DFT results

Formula, Symmetry, System, Method, Remark, Binding energy (positive for attraction) [eV]
cubic molybdenum, Im-3m, "Cu-Cl pair (Cu on Mo's site and Cl on Mo's site), 108-site supercell, pair separation 2.60 Å, ideal site separation 2.73 Å, 1 common host neighbor", RPBE on rescaled r2SCAN geometries, the same calculation in r2SCAN missed its lab check on indium's pairs in Cu and Ag, 0.182